Calculated properties

Formula & Space group & Case & Method & Mean atomic volume [Å3/atom] \\
\hline
TaBa₂YO₆ & P4/mmm & at a pressure of 12 GPa & PBE & 14.4 \\